Computed values

When carbon at the boron position in LaMn2BSi2 (space group P4/mmm) (1 in 4) is calculated with PBEsol, the DOS within ~0.4 eV of EF is 0.657 states/eV per atom, the spin polarisation near the Fermi level is -10.69 %, the total spin moment per cell is 2.355 Bohr magnetons and the highest spin moment of any atom is 0.430 Bohr magnetons.
We ran r2SCAN on ordered BaSn2.75Ge0.25 (space group Imm2) and found that its DOS within ~0.4 eV of EF is 0.454 states/eV per atom, its polycrystalline shear modulus in the Voigt-Reuss-Hill approximation is 24.02 GPa, its Hill-averaged Young's modulus is 59.79 GPa, its energy relative to the composition-weighted average of BaGe3 and BaSn3 in their I4/mmm forms is 4.813 meV atom⁻¹, its ν_VRH is 0.245 and its isotropic aggregate VP is 3.327 km s⁻¹.
We ran r2SCAN-L on ScTa6Nb2 (space group Immm) and found that its DOS within ~0.4 eV of EF is 1.387 states/eV per atom.
When neutral antisite hafnium on the zirconium sublattice (site 2 of 2) in HfZr2TaSe8 (space group P2/m) (24-atom cell) is calculated with HSE12, the DOS within ~0.4 eV of EF is 0.219 states/eV per atom.
We ran r2SCAN+SOC on Nb2WCN2 (space group P-6m2) and found that its DOS within ~0.4 eV of EF is 0.228 states/eV per atom.
We ran HSE06 on cadmium at the calcium position in Ca2CuO3 (space group Immm) (1 in 10) and found that its DOS within ~0.4 eV of EF is 0.097 states/eV per atom.
When Mg5PtZn4 (space group P4/mmm) is calculated with r2SCAN, the DOS within ~0.4 eV of EF is 0.277 states/eV per atom.
When neutral interstitial oxygen in Co5Ge (space group Cmmm) (36-atom cell) is calculated with r2SCAN, the DOS within ~0.4 eV of EF is 0.716 states/eV per atom, the spin polarisation near the Fermi level is -58.78 %, the total spin moment per cell is 51.05 Bohr magnetons and the highest spin moment of any atom is 1.968 Bohr magnetons.
We ran PBEsol on yttrium at the zirconium position (site 1 of 2) in ordered Hf0.5Zr0.375Ti0.125 (space group Pmn2_1) (1 in 12) and found that its DOS within ~0.4 eV of EF is 1.070 states/eV per atom.
We ran optB88-vdW on Nb3V2N5 (space group P-6m2) and found that its DOS within ~0.4 eV of EF is 0.214 states/eV per atom.
When SrPdIn (space group P31m) is calculated with MS-PBEl, the DOS within ~0.4 eV of EF is 0.535 states/eV per atom.
When Mg7TiH16 (space group Fm-3m) is calculated with rMS-RPBEl, the DOS within ~0.4 eV of EF is 0.046 states/eV per atom and the highest spin moment of any atom is 1.186 Bohr magnetons.
When indium at the germanium position (4-fold site) in La2Zn4SnGe3 (space group C222) (1 in 9) is calculated with optPBE-vdW, the DOS within ~0.4 eV of EF is 0.413 states/eV per atom.
When ZrFe2Zn20 (space group Fd-3m) is calculated with HSE06, the DOS within ~0.4 eV of EF is 0.251 states/eV per atom.
When a neutral O interstitial in La3SnSb2 (space group Immm) (30-atom cell) is calculated with SOGGA, the DOS within ~0.4 eV of EF is 0.588 states/eV per atom.
We ran r2SCAN on gold at the palladium position (site 2 of 5) in ScPd14Zn (space group P4/mmm) (3.57% Au) and found that its DOS within ~0.4 eV of EF is 0.984 states/eV per atom.
When FeZnSnO4 (space group Imma) is calculated with PBEsol, the DOS within ~0.4 eV of EF is 0.368 states/eV per atom, the spin polarisation near the Fermi level is -93.20 % and the highest spin moment of any atom is 3.533 Bohr magnetons.
When a neutral missing niobium atom in NbCoAl5 (space group P4/mmm) (28-atom cell) is calculated with TM, the DOS within ~0.4 eV of EF is 0.401 states/eV per atom.
When aluminum at the zinc position in CsCl-type ScZn (1 in 16) is calculated with r2SCAN+D3(BJ)-ATM, the DOS within ~0.4 eV of EF is 0.720 states/eV per atom.
We ran r2SCAN+SOC on Pb substituting for In (16-fold site) in In6Al7 (space group R-3m) (1 in 24) (remark: doubtful) and found that its DOS within ~0.4 eV of EF is 0.384 states/eV per atom.
We ran rMS-RPBEl on Cr substituting for Si (9-fold site) in Nb5Si3 (space group Fmmm) (1 in 12) and found that its DOS within ~0.4 eV of EF is 0.485 states/eV per atom.
We ran r2SCAN on Cr7Ge (space group R-3m) (close pair) (remark: doubtful: the run may have ended in a false, metastable or unconverged electronic or spin state) and found that its DOS within ~0.4 eV of EF is 0.670 states/eV per atom, its highest spin moment of any atom is 0.000 Bohr magnetons and its defect–defect interaction energy (negative if attractive) is 8.147 eV.
When indium at the tin position (4-fold site) in Sr2Ag4GaSn3 (space group C222) (1 in 9) is calculated with rev-vdW-DF2, the DOS within ~0.4 eV of EF is 0.454 states/eV per atom.
We ran r2SCAN on Mo15Co (space group Pm-3m) and found that its DOS within ~0.4 eV of EF is 0.681 states/eV per atom, its spin polarisation near the Fermi level is 5.41 % and its highest spin moment of any atom is 1.874 Bohr magnetons.